Simulation summary

According to mTASK, monoclinic Sb4S2Se3Te [Pm] has a lowest photon energy hν with α ≥ 10 μm⁻¹ of 1.621 eV, an optical reflectivity at a wavelength of 589 nm of 51.78 %, a n(589 nm) of 5.539, an imaginary refractive index (589 nm) of 1.785 and an imaginary refractive index (193 nm) of 1.638.
According to evGW@r2SCAN, monoclinic PtC2O4 [P2_1/c] has a lowest photon energy hν with α ≥ 10 μm⁻¹ of 4.705 eV, an optical reflectivity at a wavelength of 589 nm of 9.535 %, a n(589 nm) of 1.893, an imaginary refractive index (589 nm) of 0.000, a n(193 nm) of 1.555 and an imaginary refractive index (193 nm) of 0.172.
At the DD-RSH-CAM level, rhombohedral Li2TaBiO6 [R3] shows a lowest photon energy hν with α ≥ 10 μm⁻¹ of 4.316 eV, an optical reflectivity at a wavelength of 589 nm of 13.76 %, a n(589 nm) of 2.179, an imaginary refractive index (589 nm) of 0.000, a n(193 nm) of 1.919 and an imaginary refractive index (193 nm) of 0.562.
At the MN15-L level, tetragonal Zn3Se2Te [I-4m2] (+3% axial strain in the [100] direction) shows a lowest photon energy hν with α ≥ 10 μm⁻¹ of 3.104 eV, an optical reflectivity at a wavelength of 589 nm of 23.44 %, a n(589 nm) of 2.867, an imaginary refractive index (589 nm) of 0.158, a n(193 nm) of 1.894 and an imaginary refractive index (193 nm) of 2.246.